First-principles data

At the DD-r2SCAN level, an oxygen self-interstitial next to an oxygen self-interstitial (O_i–O_i) in InGaZnO4 (IGZO) (space group P2/m, #10) (cation-ordered structure, total magnetic moment 0 μB for q = +2 and 1 μB for q = +1, metastable configuration at q = +2) (remark: a lower electronic state was found; one charge is never the lowest (negative U); the pair isn't bound at some charges; one vibration describes it poorly; from an extrapolated curve; such values missed their lab check) shows a Huang Rhys factor (charge +1, from the geometry of charge +2) of 110.
According to PBEsol on HSE06 geometries, a scandium atom occupying a hafnium lattice site next to a tungsten atom occupying a hafnium lattice site (Sc_Hf–W_Hf) in m-hafnium oxide (charge -1, spin 1, about C1 symmetry, nucleus: O with 2 Hf at 2.04 to 2.10 Å and 1 W at 2.06 Å, 2.06 Å from the atom with the most spin) has an isotropic ¹⁷O hyperfine coupling a of 3.02 MHz, an axial ¹⁷O hyperfine coupling b (A∥ = a + 2b) of -2.81 MHz, a quadrupole coupling eQVzz/h of ¹⁷O of -2.68 MHz and a net spin on the atom (in its Voronoi cell) of 0.092 electrons.
At the hybrid DFT (HSE06) level, a rhenium atom occupying an aluminum lattice site (Re_Al) in AlN (aluminum nitride) (N↑ − N↓ equivalent to 5 μB at q = -1 and 4 μB at q = -2, higher-lying local minimum at q = -2) (remark: such barriers missed their lab check, and real ones can be far lower) shows a classical capture barrier from the configuration-coordinate curves (electron capture at charge -1) of 0.03 eV and a Marcus capture barrier (electron capture at charge -1) of 0.03 eV.
At the r2SCAN-D4//ωB97X-D3(BJ) level, the gas-phase abstraction Cu(P(CH3)3)(acac) + OH → Cu(P(CH2)(CH3)2)(acac) + H2O (acac: acetylacetonate) (remark: the same calculation in ωB97M-V missed its lab check on activation energies; the saddle lies below the separated products) shows an activation enthalpy at 298 K (from separated reactants, doublet path) of -100.4 kJ/mol.
According to r2SCAN+rVV10, an N atom (bonded to 2 C and Si, and to Al of the surface; one of 2 alike) of intact adsorbed SiH2(NMe2)2 on clean α-Al2O3(0001) surface (surface concentration Γ = 0.73 nm⁻²) (remark: partly dissociated, with a bond stretched by over 18%; a bond of the surface opens) has a bond length N-C of 1.47 Å, a bond length N-Si of 2.04 Å, a bond length N-Al (to the surface) of 1.87 Å and a height above the adsorbate-free surface's top heavy atom of 2.3 Å.
At the hybrid DFT (HSE06) level, Ti on Mg's site next to a vacancy of Mg in MgO (space group Fm-3m) (in its lowest form at each charge) (remark: the supercell may bias an open shell's anisotropy; not checked against measurements) shows a lowest principal value of the elastic dipole (positive if it expands the crystal) (charge -1, Fermi level at the valence band top) of 2.1 eV, a middle principal value of the elastic dipole (positive if it expands the crystal) (charge -1, Fermi level at the valence band top) of 3.1 eV and a highest principal value of the elastic dipole (positive if it expands the crystal) (charge -1, Fermi level at the valence band top) of 4.7 eV.
At the ωB97X-D3(BJ) level, the transition state of the gas-phase abstraction Ru(cod)(CO)3 + OH → Ru(cyclo[CH2CH2CHCHCH2CHCHCH])(CO)3 + H2O (doublet path; cod: 1,5-cyclooctadiene) shows a C-H distance (breaking bond) of 1.28 Å, a C-H Mayer bond order (breaking bond) of 0.59, a O-H distance (forming bond) of 1.34 Å and a O-H Mayer bond order (forming bond) of 0.37.
At the PBEsol at r2SCAN's lattice level, an oxygen atom occupying a nitrogen lattice site next to a sulfur atom occupying a nitrogen lattice site (O_N–S_N) in BN (boron nitride) (space group F-43m, #216) (defect charge 0, Cs point symmetry) shows a mean distance from O to 2 B neighbours (for the defect's O) of 1.462 Å.
At the r2SCAN+rVV10 level, the reaction O-Ti(OEt)3* + H → O-Ti(OEt)2* + EtOH (ligand's removal by a hydrogen atom; following O-H* + Ti(OEt)4 → O-Ti(OEt)3* + EtOH; the grafted Ti is bonded to one O of the surface) on α-cristobalite SiO2(101) with a single-silanol density of 4.9 nm⁻² (computational cell spanning 1.63 nm^2) (remark: not checked against measurements) shows an activation barrier (from the adsorbed state) of 0.19 eV, a transition-state energy (relative to the separated reactants) of 0.09 eV, a reverse barrier (from the adsorbed products) of 1.00 eV and an overall barrier (largest rise from any state to a later one, desorption included) of 0.73 eV.
According to r2SCAN+rVV10, a surface Cu atom (bonded to 9 Cu, and to C of the adsorbate; 0.1 Å above the adsorbate-free surface's top heavy atom) beside intact adsorbed (1,3-cyclohexadiene)(methylcyclopentadienyl)iridium on pristine copper (111) substrate (surface concentration Γ = 0.67 nm⁻²) (remark: partly dissociated, with a bond stretched by over 18%) has a shortest bond length Cu-Cu of 2.49 Å, a longest bond length Cu-Cu of 2.62 Å and a bond length Cu-C (to the adsorbate) of 2.27 Å.
At the r2SCAN+rVV10 level, the etch step (*Ge)2(*SiCl)GeCl → (*Ge)2GeCl2 + *Si (Cl moving from its neighbour; once the site has reacted with 1 Cl2) on adsorbate-free Si0.5Ge0.5(100)-p(2×2) (buckled dimers) (lateral cell size: 1.22 nm²) (remark: one random arrangement of the alloy; other bonds change too; the product isn't quite the equation's) shows a zero-point correction to the reaction energy of -0.02 eV.
At the PBEsol on r2SCAN geometries level, vacancy-assisted lithium migration in ZrB2 (zirconium diboride) (space group P6/mmm, #191) (substituting for Zr, as a complex with a vacant Zr site) (remark: the same calculation in r2SCAN missed its lab check; may not be converged with the cell's size; a lower, disordered structure isn't counted) shows an activation energy of diffusion at a fixed vacancy concentration of 5.06 eV.
According to DFT (r2SCAN), an yttrium atom occupying a silicon lattice site (Y_Si) in RuSi (ruthenium monosilicide) (space group Pm-3m, #221) has a Bader charge of Y of 1.45 e, a magnetic moment of Y of 0 μB, a relaxation volume of 11.5 Å³, a shortest Y-Ru distance of 2.66 Å and a shortest Y-Si distance of 2.95 Å.
At the optB86b-vdW level, a bilayer of α-In2Se3-type Ga2Te3 (fourfold side up) on α-In2Se3-type Ga2Te3 (fourfold side down) sliding from AbBcA BcAaB to AbBcA CaBbC stacking (sites labeled bottom to top, uppercase for anions and lowercase for cations) (remark: not checked against measurements; rough, as the gap is nearly or fully closed; a layer's own planes slip at some shifts, so it may keep its form only by symmetry; sensitive to the choice of valence shells) shows an interlayer binding energy (in AbBcA BcAaB stacking) of 23.40 meV/Å².
At the r2SCAN on HSE06 geometries level, a bismuth atom occupying an yttrium lattice site (Bi_Y) in C-type yttrium oxide (charge -1, spin 1/2, on the Y site with 6 O at a mean 2.28 Å, about C3 symmetry, nucleus: Bi with 6 O at 2.37 to 2.61 Å, part of the defect and with the most spin) (remark: this charge is never the stable one; the isotropic part lacks core polarization) shows an isotropic ²⁰⁹Bi hyperfine coupling a of -1867 MHz and an axial ²⁰⁹Bi hyperfine coupling b (A∥ = a + 2b) of 610 MHz.
According to HSE06 on r2SCAN geometries, an O atom (bonded to 1 In, 1 Ga and 2 Zn; 2.75 Å from the defect) at an O vacancy holding one H (charge -1; as H on metal; the missing O was bonded to 1 In, 2 Ga and 1 Zn; nearest metals Ga at 1.8 Å, In at 1.9 Å, Ga at 2.3 Å, Zn at 2.3 Å and Ga at 3.5 Å) in amorphous In-Ga-Zn oxide (In:Ga:Zn = 3:2:1) (remark: such values missed their lab check; a learned potential made the glass; metals trap two of the electrons, and in HSE06 such forms are almost never as stable as charge +1) has a quadrupole coupling C_Q of ¹⁷O of 2.79 MHz.